DFT results

We ran DFT-r2SCAN on F at the Al Σ3 (112)[1-10] symmetric tilt GB (fcc) (most stable interstitial site, one solute atom per 0.78 nm²) (remark: this method missed its lab check) and found that its segregation energy from its most stable form, off the lattice sites beside an empty Al site, in bulk Al (negative if bound) is -0.50 eV.